First-principles data

| compound | symmetry | theory | E(VB) − E(VB−1) [eV] |
|---|---|---|---|
| C4H6N4O3S2 | No. 2 | r2SCAN+rVV10 | 0.04 |
| K4CdF6 | No. 167 | r2SCAN | 0.00 |
| PdTeO4 | C2/c | r2SCAN | 0.03 |
| bismuth antimonate | No. 14 | r2SCAN | 0.55 |
| Cs2CeAc2S6 | No. 12 | r2SCAN+rVV10 | 0.09 |
| SrLaCuTe3 | No. 63 | r2SCAN+rVV10 | 0.00 |
| C10H7ClN2O2 | No. 4 | r2SCAN+rVV10 | 0.10 |
| Rb2LiYAt6 | Fm-3m | r2SCAN+rVV10 | 0.00 |
| Na2NiTeO6 | P-31c | r2SCAN+U | 0.00 |
| C4H8AgBF4S2 | P-1 | r2SCAN+rVV10 | 0.87 |
| Na2MgZr2Se6 | C2/m | r2SCAN+rVV10 | 0.00 |
| CuNbO3 | No. 62 | r2SCAN | 0.00 |
| Rb2SmTmS4 | P2/m | r2SCAN+rVV10 | 0.00 |
| LaPdBr | No. 164 | r2SCAN+rVV10 | 1.15 |
| KBa4As3O | No. 140 | r2SCAN+rVV10 | 0.00 |
| C14H16B2F4N4 | No. 14 | r2SCAN+rVV10 | 0.00 |